Simulation summary

optB86b-vdW on r2SCAN geometries gives Sc solute in hafnium metal (Hf) (No. 194) (remark: the same calculation in r2SCAN missed its lab check on differences between solutes) an equilibrium activation enthalpy of vacancy-assisted diffusion, with its most stable site as the zero of energy of 3.28 eV.

PBEsol on r2SCAN geometries predicts that Zn solute in zirconium (Zr) (No. 194) (remark: the same calculation in r2SCAN missed its lab check on differences between solutes) has an equilibrium activation enthalpy of vacancy-assisted diffusion, with its most stable site as the zero of energy of 3.03 eV.

optB86b-vdW on r2SCAN geometries predicts that dissolved K in W (Pm-3n) (remark: the same calculation in r2SCAN missed its lab check on differences between solutes) has an equilibrium activation enthalpy of vacancy-assisted diffusion, with its most stable site as the zero of energy of 5.20 eV.